Formula  Space group  Case  Method  Remark  Result
ordered Mg₀.₂₅Zn₀.₇₅O  Pm, #6  +1.5% strain along [001], no Poisson relaxation  DFT-PBEsol  -  mean distance to the nearest neighbour 1.981 Å; shortest distance from O to its first shell of neighbours 1.971 Å; longest distance from O to its first shell of neighbours 2.001 Å
ZrTeHI  R3m, #160  -  PET-OMat-S+D3(BJ) (machine-learned potential)  without LO-TO splitting  highest zone-center phonon frequency 934 cm-1